Computed values

formula  symmetry  functional  shear modulus (Hill average) [GPa]  Young's modulus (Hill average) [GPa]  Poisson's ratio (Hill average)  longitudinal speed of sound in a polycrystal [km/s]  transverse speed of sound in a polycrystal [km/s]  elastic Debye temperature [K]
Hf2Ti2NbN5  Imm2  MACE-MPA-0 (machine-learned potential)  117.6  307.0  0.305  6.653  3.524  530.6